DFT results

1. MgBe₂N₂ [P3̄m1]: r2SCAN lattice thermal conductivity along the most conductive direction at 300 K (BTE, r2SCAN) 47.03 W/(m·K)